DFT results

r2SCAN predicts that magnesia (Fm$\bar{3}$m, cubic) (shear plane (110), shear direction [1$\bar{1}$0], remaining stresses zero) has a strain energy at 1.4% shear strain of 0.6 meV/atom, a strain energy at 3.5% shear strain of 3.9 meV/atom, a strain energy at 7% shear strain of 15.3 meV/atom, a strain energy at 10.5% shear strain of 33.3 meV/atom and a strain energy at 14% shear strain of 56.5 meV/atom.